Zr at the Al(111)/TiN(111) coincidence interface with Ti-terminated TiN, 1 solute per 0.90 nm², 13:12 surface unit cell match, twist angle 16.1°, TiN strain -1.7% and -1.7% / r²SCAN (remark: not checked against measurements; an idealized interface, with no sites tried inside the TiN; may depend on the cell's size; the fracture surfaces are metastable; the conductor would break within itself first) / free-surface segregation energy of a solute from a substitutional site in bulk Al to the Al fracture surface (negative if bound) -0.57 eV